DFT results

compound; system; functional; result
SnSSe; As substituting for Se in a sheet, 8.33% As; DFT-PBE; "vertical distance between the top and bottom atoms 3.217 Å; average of the 3 shortest interatomic distances from the doping site 2.728 Å; change in the in-plane area per atom -0.669 %"
HfSeTe; neutral vacant selenium site in a sheet, in-plane strain ε_xx = ε_yy = +2%, 36 atoms per cell; DFT-PBEsol; "vertical distance between the top and bottom atoms 3.514 Å; mean radial displacement of the defect's first coordination shell (positive outward) 0.466 Å; largest atomic shift in the host crystal 0.467 Å"
GST-124 (GeSb2Te4); neutral vacant germanium site in a sheet, 28 atoms/cell; DFT-r2SCAN; "vertical distance between the top and bottom atoms 11.04 Å; mean radial displacement of the defect's first coordination shell (positive outward) -0.143 Å; largest atomic shift in the host crystal 0.257 Å"
GeAsSe; neutral Ge vacancy (site 1 of 2) in a sheet, 24-atom cell; DFT-r2SCAN; "vertical distance between the top and bottom atoms 3.646 Å; mean radial displacement of the defect's first coordination shell (positive outward) -0.553 Å; largest atomic shift in the host crystal 0.919 Å"
germanium(II) selenide (GeSe); thallium incorporated on the germanium sublattice in a sheet, 25% Tl doping; DFT-PBEsol; "vertical distance between the top and bottom atoms 2.963 Å; average of the 3 shortest interatomic distances from the doping site 2.864 Å; change in the in-plane area per atom 2.217 %"
gallium monotelluride (GaTe); neutral vacant tellurium site in a sheet, in-plane strain ε_xx = ε_yy = +2.4%, 36 atoms per cell; DFT-PBE; "vertical distance between the top and bottom atoms 5.156 Å; mean radial displacement of the defect's first coordination shell (positive outward) -0.207 Å; largest atomic shift in the host crystal 0.249 Å"
NbMoS3Se; Cl substituting for S (site 1 of 3) in a sheet, 8.33% Cl; DFT-PBE; "vertical distance between the top and bottom atoms 3.373 Å; average of the 3 shortest interatomic distances from the doping site 2.536 Å; change in the in-plane area per atom -0.148 %"
Sb2Se2Te; neutral tellurium-on-antimony antisite (next to 3 Se and 3 Te) in a sheet, 35 atoms/cell; DFT (LDA); "vertical distance between the top and bottom atoms 6.902 Å; mean radial displacement of the defect's first coordination shell (positive outward) -0.005 Å; largest atomic shift in the host crystal 0.030 Å"